Computed values

Compound	Symmetry	Case	Theory	Remark	Result
SnFeRuZr (110) surface	No. 216	11.1 Å slab	r2SCAN+rVV10	-	net magnetization 0.54 μB per atom
KTlO	C2/m	(010) surface, 7.2 Å film	HSE	-	γ$_{surf}$ 0.23 J m⁻²
Pb$_{2}$Na$_{2}$S$_{3}$	No. 12	-	LAK	-	calculated band gap 1.38 eV
ordered In$_{0.5}$Ga$_{0.5}$P$_{0.25}$As$_{0.75}$	No. 6	-	r²SCAN	-	lattice parameter a 5.816 Å; unit-cell parameter b 4.112 Å; lattice constant c 8.285 Å; cell angle beta (conventional cell) 90.09 degrees
ZnSrO$_{2}$ (100) surface	No. 62	8.7 Å slab	GGA-PBEsol	doubtful: the cells may differ in a second way, such as a distortion that only some of them made, so their differences needn't come from the stated change	electron affinity χ 3.86 eV
ZnRh$_{2}$Ge	No. 123	-	GGA-PBEsol	-	DOS near E$_{F}$ (about ±0.4 eV) 0.409 states/eV per atom
Ca$_{3}$SiO	No. 74	Ta-on-Ca substitution ($\mathrm{Ta_{Ca}}$) (10-fold site), 1/18 substitution	GAM	doubtful: it includes the strain energy of another functional's geometry	substitution energy E$_{sub}$ 3.68 eV
Sr2Cu4Ga3Sn	P-4m2	neutral Cu vacancy (site 3 of 3), 30-atom cell, from the pure elements	HSE	doubtful: it includes the strain energy of another functional's geometry	E$_{form}$ 0.64 eV